{"formula": "V5Mn4Fe", "sg": "No. 123", "xc": "DFT-r2SCAN", "colour CIELAB (L*)": 75, "colour CIELAB (a*)": 2, "colour CIELAB (b*)": -1, "colour CIELAB (C*)": 2}
{"formula": "CsKCeF6", "sg": "No. 163", "xc": "DFT-r2SCAN", "energy above hull [meV/atom]": 56, "cohesive energy [eV/atom]": 4.77, "density [g/cm³]": 3.21}
{"formula": "LaRhAl5", "sg": "No. 123", "xc": "DFT-r2SCAN", "plasma frequency [eV]": 4.86, "rms Fermi velocity [×10⁵ m/s]": 8.42, "resistivity times mean free path [×10⁻¹⁶ Ω m²]": 17.9, "lowest plasma frequency [eV]": 3.41, "highest plasma frequency [eV]": 5.44, "resistivity times mean free path along best axis [×10⁻¹⁶ Ω m²]": 14.4}
{"formula": "Ce7CoBr12", "sg": "No. 1", "xc": "r²SCAN+rVV10", "nearest neighbours (Ce–Co) [Å]": 2.68, "nearest neighbours (Ce–Br) [Å]": 2.99}
{"formula": "Sr2Zn2In", "sg": "Cmmm", "xc": "DFT-r2SCAN", "resistivity times mean free path along worst axis [×10⁻¹⁶ Ω m²]": 45.0}
{"formula": "Y5Si2Te2", "sg": "No. 64", "xc": "r²SCAN+rVV10", "mean Bader basin volume (Y) [Å³]": 17.4, "mean Bader basin volume (Si) [Å³]": 31.3, "mean Bader basin volume (Te) [Å³]": 40.2}
{"formula": "La2RuIn3", "sg": "No. 194", "xc": "DFT-r2SCAN", "volume [Å³/atom]": 24.4}
{"formula": "Ta5W4Cr", "sg": "No. 123", "xc": "DFT-r2SCAN", "width of hyperbolic range [eV]": 0.00, "mean interband ε2 from 800 to 2500 nm": 27}
{"formula": "ThPt3Si", "sg": "No. 107", "xc": "DFT-r2SCAN", "wavelength (dip in reflectance) [nm]": 610, "reflectance (dip in reflectance) [%]": 38}
{"formula": "SrMgRuGa2", "sg": "P4/mmm", "xc": "DFT-r2SCAN", "field gradient Vzz (Ga) [×10²¹ V/m²]": -19.7, "field gradient's asymmetry (Ga)": 0.37, "quadrupole coupling size (Ga) [MHz]": 81.6, "highest NQR line (Ga) [MHz]": 41.8}
{"formula": "CaCo2CP", "sg": "No. 63", "xc": "DFT-r2SCAN", "mean Bader basin volume (Ca) [Å³]": 11.2, "mean Bader basin volume (Co) [Å³]": 11.3, "mean Bader basin volume (C) [Å³]": 12.1, "mean Bader basin volume (P) [Å³]": 16.5}
{"formula": "Sc2PS", "sg": "No. 166", "xc": "DFT-r2SCAN", "interband ε2 (3 eV)": 7.9, "interband ε2 (5 eV)": 7.0}
{"formula": "CuMg2Cl6", "sg": "No. 12", "xc": "r²SCAN+U+rVV10", "net magnetic moment [μB/atom]": 0.00}
{"formula": "Cs2AgCrCl6", "sg": "No. 164", "xc": "r²SCAN+U+rVV10", "theoretical band gap [eV]": 1.89}
{"formula": "RhZn2Ga", "sg": "No. 194", "xc": "DFT-r2SCAN", "interband ε2 (3 eV)": 11, "interband ε2 (5 eV)": 7.2}
{"formula": "BaMnGa3", "sg": "No. 221", "xc": "DFT-r2SCAN", "interband ε2 (3 eV)": 21, "interband ε2 (5 eV)": 6.1}
{"formula": "SrCoCuGe2", "sg": "No. 119", "xc": "DFT-r2SCAN", "electrons per atom (filled shells, Ge 4p)": 3.4, "band centre from the Fermi level (filled shells, Ge 4p) [eV]": -2.93}
{"formula": "YNi12", "sg": "No. 139", "xc": "DFT-r2SCAN", "states at the Fermi level per eV per atom of its element (Y 4d)": 0.25, "states at the Fermi level per eV per atom of its element (Ni 3d)": 1.47}
{"formula": "YSnF7", "sg": "P21", "xc": "DFT-r2SCAN", "distance to the next valence band [eV]": 0.00}
{"formula": "Sc2InN", "sg": "Cmcm", "xc": "DFT-r2SCAN", "absorption of a small sphere in water (400 to 700 nm) [μm²/μm³]": 15, "absorption of a small sphere in water (700 to 1350 nm) [μm²/μm³]": 6.7}
{"formula": "Ti3Nb2Sn", "sg": "No. 65", "xc": "DFT-r2SCAN", "formation energy [eV/atom]": -0.20}
{"formula": "Ca2Fe(BO3)2", "sg": "No. 2", "xc": "r²SCAN+U", "hole mass (at 14° from c) [m_e]": 7.5, "hole mass (at 17° from a) [m_e]": 46}
{"formula": "SrPd2Sb", "sg": "No. 166", "xc": "DFT-r2SCAN", "quadrupole coupling size (Pd) [MHz]": 156, "highest NQR line (Pd) [MHz]": 46.7, "field gradient Vzz (Sb) [×10²¹ V/m²]": -2.20, "field gradient's asymmetry (Sb)": 0.00, "quadrupole coupling size (Sb) [MHz]": 28.9, "highest NQR line (Sb) [MHz]": 8.66}
{"formula": "antiperovskite Mn3CuN", "sg": "Pm-3m", "xc": "DFT-r2SCAN", "interband ε2 (0.5 eV)": 16, "interband ε2 (0.75 eV)": 22, "interband ε2 (1 eV)": 18, "interband ε2 (1.25 eV)": 14, "interband ε2 (1.5 eV)": 13, "interband ε2 (2 eV)": 17}